{"formula": "F-terminated Si(111) (one F per surface Si atom)", "case": "etch step (*Si)2SiF2 + HCl(g) → (*Si)SiClF2 + *SiH (HCl breaking the Si-Si back bond; once the site has reacted with 1 F2), 1.15 nm² supercell", "xc": "r2SCAN+rVV10", "remark": "an adsorbed atom starts beneath the surface; other bonds change too", "ZPE correction to the reaction energy (separated reactants → product) [eV]": 0.08}